pristine W(110), reaction [C2H5O]* + HfCp2Me2 → Me* + [C2H5O]Hf(C5H5)2Me (HfCp2Me2 = bis(cyclopentadienyl)dimethylhafnium) at a full inhibitor layer of ethanol (bound by EtOH → C2H5O* + ½ H2; 6.7 per nm²), less one molecule per cell,, 1.48 nm² cell / r2SCAN+rVV10 (remark: not checked against measurements; the reference layer relaxed to a lower form; the separated products may be too high) / energy of the separated products relative to the separated reactants 0.04 eV
elementary step NH3* + F* ⟶ NH2* + HF* on Al-terminated γ-phase TiAl(110) / harmonic transition-state theory on RPBE//rev-vdW-DF2 (remark: a lower minimum lies just before the saddle) / log₁₀(k1/s⁻¹), forward step, per site with θ = 1 for each adsorbed reactant, T = 200 °C -2.3 / log₁₀(k1/s⁻¹), forward step, per site with θ = 1 for each adsorbed reactant, T = 300 °C 0.3 / log₁₀(k1/s⁻¹), forward step, per site with θ = 1 for each adsorbed reactant, T = 400 °C 2.2
one W adatom on 0.25 ML S/Ru(0001) / r2SCAN+rVV10 (remark: this method missed its lab check on metal adatoms; the added element's arrangement is assumed) / E_ads (vs. isolated atom, negative = bound) -6.569 eV
pre-reactive complex for HfI4 + SiF(OH)(OSiH3)2 → Hf(OSiF(OSiH3)2)I3 + HI (gas phase), singlet; second reactant: a molecular model of a silanol beside a fluoride; surface modeled: silica / ωB97M-V//ωB97X-D3(BJ) (remark: not checked against measurements) / H_rel (298 K, separated reactants as zero) -69.8 kJ mol⁻¹
TaF5 on Si(100)-(2×1) with each dimer atom capped by a single H, coverage 0.85 per nm², intact / r2SCAN+rVV10 / net QTAIM charge of the adsorbate -0.15 e / E_vac(after adsorption) − E_vac(before adsorption) 0.37 eV
clean CoSi2(111) surface with Si–Co–Si trilayer termination, C atom (bonded to 3 H and C; C-C 1.48 Å) of intact adsorbed acetylacetone (enol), coverage 0.91 per nm² / r2SCAN on r2SCAN+rVV10 geometries / C Bader charge (ground state) -0.01 e / final-state Bader charge of C, including the core-hole charge -1.16 e / ΔN_Bader of the adsorbate (core-hole state minus ground state, overestimates charge transfer) 0.54
amorphous gallium zinc oxide (1:5 Ga:Zn) with one O replaced by N / DD-PBE0 (remark: a learned potential made the glass; not checked against measurements, and a related check on crystals missed; a single hole may be bound too weakly) / standard deviation over sites of the effective correlation energy U 0.55 eV
gas-phase dissociative electron attachment e⁻ + AlMe3(NHMe2) → AlMe2(NHMe2)⁻ + CH3 / r2SCAN-D4//ωB97X-D3(BJ) (remark: not checked against measurements) / thermodynamic threshold (T = 0 K) 3.29 eV
Pb2Ni3S2 (#166) / r²SCAN / lattice parameter a (hexagonal setting) 5.634 angstrom / c-axis length of the hexagonal unit cell 13.583 angstrom
HfO2, o-phase, Pbca, antipolar, clamped to the polar phase's (001) plane at +2% biaxial strain, in its own lowest orientation / r2SCAN+rVV10 (remark: not checked against measurements) / relative energy (polar Pca2_1 film = 0) -27.0 meV per formula unit
non-crystalline InGaZnO4, O atom (of those within 4 Å) whose 1s level changes most at an O vacancy holding one H (charge +1) / LAK on r2SCAN geometries (remark: such values missed their lab check; a learned potential made the glass; some sites aren't minima in HSE06; some sites include a lasting rearrangement of the glass) / size of the quadrupole coupling C_Q of ¹⁷O (mean over the 4 sites where it's bonded to 1 In, 1 Ga and 2 Zn) 1.73 MHz / site-averaged magnitude of C_Q for ¹⁷O coordinated to 1 In and 3 Zn (3 sites) 2.29 MHz
H-passivated 4H-SiC(0001), reaction SiCl2(g) + H* → SiHCl2* (insertion in a surface bond) at a surface Si atom, 0.98 nm² cell / transition-state theory on r2SCAN+rVV10 (remark: not checked against measurements) / log₁₀ of the rate of crossing the barrier from the gas, per free site, in s⁻¹, at p = 1 Torr and T = 1100 °C 0.0 / log₁₀ of the rate of crossing the barrier from the gas, per free site, in s⁻¹, at p = 1 Torr and T = 1350 °C 0.3 / log₁₀ of the rate of crossing the barrier from the gas, per free site, in s⁻¹, at p = 1 Torr and T = 1600 °C 0.6
MgO (#225), niobium on the magnesium site (Nb_Mg), neutral, 3 unpaired electrons, 1e20 defects/cm³ / PBEsol (partly with r2SCAN force constants) + T-matrix and Boltzmann transport (remark: the same calculation in r2SCAN missed its lab check; leaves out scattering by the defect's spin or reorientation) / phonon thermal conductivity at 300 K with mean free paths limited to 20 nm by boundary scattering 16.7 W/mK / phonon thermal conductivity at 300 K with mean free paths limited to 100 nm by boundary scattering 25.0 W/mK / phonon thermal conductivity at 300 K with mean free paths limited to 1000 nm by boundary scattering 32.6 W/mK
single adsorbed boron atom on bare (0001)-oriented theta-TaN terminated by its tantalum plane / r2SCAN+rVV10 (remark: not checked against measurements; the program warned about an electronic state; the slab's magnetism may be an artefact) / E_ads (vs. isolated atom, negative = bound) -6.323 eV
aqueous conversion of [Ru(OH)5(H2O)]⁻ (octahedral, triplet) to [Ru(OH)5]⁻ (trigonal bipyramidal, singlet), balanced by liquid water / LC-ωPBE-D3(BJ)/SMD//B3LYP-D4 with no outer waters (remark: not checked against measurements) / standard Gibbs energy change at 25 °C 21.9 kJ mol⁻¹
O segregant at the N-terminated Ir(111)/TiN(111) coincidence interface, one solute atom per 1.02 nm², matched at 16:13 surface cells, rotated by 13.9°, TiN strained by 0.8% and 0.8% / r²SCAN (remark: not checked against measurements; an idealized interface, with no sites tried inside the TiN) / fracture-surface segregation energy of a solute from a substitutional site in bulk Ir to the TiN fracture surface, negative if bound -2.72 eV